First-principles data

gallium phosphide, Be(Ga), defect charge -1, local symmetry Td | RPBE at r2SCAN's lattice | Be–P separation averaged over 4 neighbours of the defect's beryllium atom (64-site supercell, single-k-point sampling) 2.191 angstrom